First-principles data

When one P atom on free-standing monolayer h-BN with a four-atom hole (one N and its three neighbours) whose 6 rim atoms are replaced by O (at the transition state for passing through) is calculated with r2SCAN+rVV10, the theoretical E_LUMO − E_HOMO at Γ (68 sheet atoms per periodic cell) is 1.42 eV. We ran r2SCAN+rVV10 on a single N2 molecule on suspended 1H-WS2 monolayer with two V_S, upper and lower face, at the nearest possible sites (at the equilibrium physisorption geometry) (remark: the molecule can also react with the sheet) and found that its theoretical E_LUMO − E_HOMO at Γ (79 sheet atoms per periodic cell) is 1.37 eV.